Computed values

At the harmonic transition-state theory on optB88-vdW//rev-vdW-DF2 level, the SiH2Cl–H bond-breaking step SiH3Cl* → SiH2Cl* + H* on Si-terminated t-MoSi2(112) with 1.8 C6H6 nm⁻² preadsorbed (slab cell with a surface area of 1.65 nm²) (remark: the same calculation in rev-vdW-DF2 missed its lab check on clean surfaces' barriers; an adsorbed state may be short-lived; DFT didn't follow the whole path) shows a common logarithm of the rate constant of the back reaction in s⁻¹ per site, at 300 °C and unit coverages of 3.4.
According to harmonic transition-state theory on RPBE//rev-vdW-DF2, the elementary step CH3OH* → CH2OH* + H* on N(CH3)2-covered Mo(321) with 3.6 preadsorbed N(CH3)2 per nm² (slab cell with a surface area of 1.11 nm²) has a common logarithm of the rate constant of the back reaction in s⁻¹ per site, at 300 °C and unit coverages of 4.8 and a log10 of the reactive uptake coefficient at 300 °C, excluding site blocking by the layer of -17.9.
At the harmonic transition-state theory on r2SCAN+rVV10//rev-vdW-DF2 level, the reaction Ru(tmm)(CO)3* + O* → Ru(CO)3* + CH2C(CH2)CH2O* on Ru(0001) (tmm: trimethylenemethane) (remark: the same calculation in rev-vdW-DF2 missed its lab check on barriers; a ligand is bound by another atom than usual; DFT didn't follow the whole path) shows a common logarithm of the rate constant of the back reaction in s⁻¹ per site, at 300 °C and unit coverages of -2.7.
According to harmonic transition-state theory on r2SCAN+rVV10//rev-vdW-DF2, the reaction H2O* + O* → 2 OH* on Ni-terminated δ-Ni2Si(100) (axes b < a < c) precovered with 15.3 Si per nm² (slab cell with a surface area of 1.05 nm²) (remark: the same calculation in rev-vdW-DF2 missed its lab check on clean surfaces' barriers) has a common logarithm of the rate constant of the back reaction in s⁻¹ per site, at 300 °C and unit coverages of 10.5.
According to harmonic transition-state theory on optB88-vdW//rev-vdW-DF2, the Ir(100) surface reaction Ir(cyclo[CCH2CH2CHCHCH2CH2CH])(EtCp)* → Ir(EtCp)* + cyclo[CCH2CH2CHCHCH2CH2CH]* (remark: the same calculation in rev-vdW-DF2 missed its lab check on barriers; the saddle has no imaginary mode on a rigid slab; the barrier may be too low, as DFT didn't follow the whole path) has a common logarithm of the rate constant of the back reaction in s⁻¹ per site, at 300 °C and unit coverages of 0.7.
According to harmonic transition-state theory on r2SCAN+rVV10//rev-vdW-DF2, the elementary step H2O2* → OOH* + H* on PF3-covered Rh(111) with 3.0 preadsorbed PF3 per nm² (slab cell with a surface area of 1.01 nm²) (remark: the same calculation in rev-vdW-DF2 missed its lab check on clean surfaces' barriers; an adsorbed state may be short-lived; only an estimate, as no saddle converged; the slab's lower magnetic state isn't used; further bonds break past the saddle) has a common logarithm of the rate constant of the back reaction in s⁻¹ per site, at 300 °C and unit coverages of 6.3.
According to harmonic transition-state theory on optB88-vdW//rev-vdW-DF2, the reaction Ta((CH3)3CN)(N(CH3)2)3(NH3)* → Ta((CH3)3CN)(HN(CH3)2)(N(CH3)2)2(NH2)* on N-terminated ε-TaN(10-11) (remark: the same calculation in rev-vdW-DF2 missed its lab check on barriers; further bonds break past the saddle) has a log10 of the reverse rate constant in s⁻¹ at 300 °C of 1.3.
At the harmonic transition-state theory on RPBE//rev-vdW-DF2 level, OH* → H* + O* on tetragonal WSi2(112), Si termination, O precoverage 14.5 nm⁻² (slab cell with a surface area of 1.24 nm²) (remark: the surface itself rearranges; the layer rearranges into a lower form than its reference; the layer rearranges into a higher form than its reference, and a lower one may exist; the layer has a lower arrangement that the search missed; may include a further rebuilding of the surface) shows a common logarithm of the rate constant of the back reaction in s⁻¹ per site, at 300 °C and unit coverages of -5.0.
According to harmonic transition-state theory on r2SCAN+rVV10//rev-vdW-DF2, the reaction Co(tmeda)(C2H5)Cl* → Co(tmeda)(C2H4)Cl* + H* on Co(0001) (tmeda: tetramethylethylenediamine) (remark: the same calculation in rev-vdW-DF2 missed its lab check on barriers; a bond is so stretched that an adsorbate may be little more than its pieces; its magnetic state may differ from rev-vdW-DF2's; the barrier may be far too high, as the path may not begin at the reactant's lowest pose; further bonds break past the saddle) has a common logarithm of the rate constant of the back reaction in s⁻¹ per site, at 300 °C and unit coverages of -9.5.
At the harmonic transition-state theory on RPBE//rev-vdW-DF2 level, the reaction Al(CH3)* → Al* + CH3* on Al/Rh-terminated RhAl(110) precovered with 4.0 Cl per nm² (slab cell with a surface area of 1.01 nm²) (remark: the layer rearranges into a higher form than its reference, and a lower one may exist; an adsorbed state may be short-lived; the barrier may be too high, as the path starts above the reactants' lowest state) shows a common logarithm of the rate constant of the back reaction in s⁻¹ per site, at 300 °C and unit coverages of 8.7.
According to harmonic transition-state theory on rev-vdW-DF2, the reaction Ru(tmm)(CO)3* → Ru(CH2C(CH)CH2)(CO)3* + H* on Al/Ru-terminated RuAl(110) (tmm: trimethylenemethane) (remark: this method missed its lab check on barriers; a ligand is bound by another atom than usual) has a common logarithm of the rate constant of the back reaction in s⁻¹ per site, at 300 °C and unit coverages of -2.1.
At the harmonic transition-state theory on RPBE//rev-vdW-DF2 level, the reaction SiH3CH3* → SiH2CH3* + H* on Si-terminated PtSi(011) (axes b < a < c) precovered with 3.8 CH3 per nm² (slab cell with a surface area of 1.58 nm²) shows a common logarithm of the rate constant of the back reaction in s⁻¹ per site, at 300 °C and unit coverages of -3.2 and a log10 of the reactive uptake coefficient at 300 °C, excluding site blocking by the layer of -11.8.